DFT results

Task: estimate the r²SCAN+rVV10 result for ZrMo$_2$O$_8$ [P$\bar{3}$m1].
Answer: avg. Bader charge (Zr) 2.79 e, avg. Bader charge (Mo) 2.77 e and avg. Bader charge (O) -1.04 e

Task: estimate the r²SCAN result for ScAsS [Pnma].
Answer: avg. Bader charge (Sc) 1.77 e, avg. Bader charge (As) -0.51 e and avg. Bader charge (S) -1.26 e

Q: What does r²SCAN give for In$_3$Ga$_4$Ge$_2$ [P$\bar{6}$2m]?
A: The avg. Bader charge (In) is 0.37 e, the avg. Bader charge (Ga) is -0.01 e and the avg. Bader charge (Ge) is -0.55 e.

Task: estimate the r²SCAN result for Ca$_2$Ru$_3$B$_5$ [C2].
Answer: avg. Bader charge (Ca) 1.41 e, avg. Bader charge (Ru) -0.40 e and avg. Bader charge (B) -0.33 e